Calculated properties

We ran r2SCAN+rVV10 on H2 adsorbed on a full inhibitor layer of (dimethylamino)trimethylsilane (bound by SiMe3(NMe2) + H* → SiC3H9* + C2H7N; 3.4 per nm²) on a-TiO2 slab with 4.1 surface OH per nm² (1.46 nm² supercell) (remark: one patch of a glass that a learned potential made) and found that its Δμz of the cell on adsorption, with z along the outward normal and positive meaning positive end outward is 0.00 e Å, its zero-point correction to the adsorption energy, ΔE_ZPE is 0.07 eV and its ΔS_ads^harm at 250 °C, 1 bar is -84 J/(mol K).

When a two-atom system of uncharged Nb and Tl in free space (most stable electronic state found, E = 0 for the dissociated atoms) is calculated with scalar-relativistic r2SCAN (remark: not checked against measurements), the E_int at R = 0.8 Å is 734.1 eV, the E_int at R = 0.9 Å is 448.0 eV and the E_int at R = 1 Å is 281.5 eV.

When interstitial-type O defect in an electrode/dielectric/electrode stack of TaN(001) and amorphous Al2O3 with 4.8 more O per square nanometre (3.3 angstrom beneath interface no. 1 within the electrode, 8.0×10¹³ per square centimetre) is calculated with LAK (remark: one site in one model), the atoms-in-molecules (AIM) net charge on the oxygen atom is -1.30 e.

We ran transition-state theory on optB88-vdW//r2SCAN+rVV10 on the reaction [C6H14Si]H* + RuO4 → [C6H14Si]ORuO2(OH)* at a full inhibitor layer of butyl(dimethylamino)dimethylsilane (bound by SiMe2(nBu)(NMe2) + H* → SiC6H15* + C2H7N; 2.1 per nm²) on a-SiO2 slab with 4.1 surface OH per nm² (cell footprint 1.45 nm², gas pressure set to 10 Pa) (remark: not checked against measurements; one patch of a glass that a learned potential made; the slab has a lower form; with estimated vibrations) and found that its kB T² d ln k/dT for the reaction from the adsorbed state at 250 °C is 0.96 eV, its common logarithm of the forward reaction rate coefficient (per second, from the adsorbed state) at 250 °C is 3.4, its log10(k_rev/s⁻¹) at 250 °C is 0.7 and its log10(r_fwd / s⁻¹) per site at 250 °C, reverse reaction neglected is -2.3.

When the initial intermediate in aqueous-phase Hf–O bond breaking by HF2⁻ in the Hf(OH)3–OHf(OH)3 cluster model of HfO2 (2 further explicit waters, etchant at 1 mol/L, a path on which the metal first binds the new group; at this point: with the bond whole and a new group other than water on the metal) is calculated with B3LYP-D4/C-PCM, the Hf–O distance to the leaving group is 2.028 Å, the length of the new Hf-F bond is 2.039 Å and the angle of the new bond relative to the bond to the leaving group is 165 °.

When the reaction AlMe2(OiPr) → AlMe2* + OiPr* (AlMe2(OiPr) = isopropoxodimethylaluminium) on bare Mo(110) surface (1.12 nm² supercell) is calculated with optB88-vdW//r2SCAN+rVV10 (remark: r2SCAN+rVV10 missed its lab check on barriers; a lower path may exist; other bonds change too), the barrier height measured from the adsorbed state is 0.54 eV, the transition-state level, with the zero of energy at the separated reactants is -1.96 eV and the greatest barrier out of a local minimum on the reaction path is 0.55 eV.

We ran harmonic transition-state theory on RPBE//rev-vdW-DF2 on the reaction Mo(CH3NCH2)(N(CH3)2)3* → Mo(N(CH3)2)3* + CH3NCH2* on Si-terminated tetragonal MoSi2(112) (remark: the saddle has no imaginary mode on a rigid slab; the surface itself rearranges) and found that its log₁₀ of the forward rate constant kf (s⁻¹) at 200 °C is 4.1, its log₁₀ of the forward rate constant kf (s⁻¹) at 300 °C is 5.5, its log₁₀ of the forward rate constant kf (s⁻¹) at 400 °C is 6.5 and its log10 of the backward rate constant in site⁻¹ s⁻¹ at 300 °C and unit coverages is -11.9.

We ran r2SCAN on an O atom (bonded to 2 Ga and 1 Zn; 2.77 Å from the defect) at an O vacancy (charge 0; the missing O was bonded to 3 Ga; nearest metals Ga at 1.5 Å, Ga at 1.9 Å, Ga at 2.5 Å, Ga at 3.1 Å and Ga at 3.5 Å) in amorphous Ga-Zn-O with Ga:Zn = 5:1 (remark: not checked against measurements; a learned potential made the glass; with the core hole its sign may differ) and found that its initial-state O 1s core-level binding energy shift relative to the O average in the defect-free film is -0.35 eV and its initial-state oxygen 1s core-electron binding energy minus that of the same atom without the defect is -0.24 eV.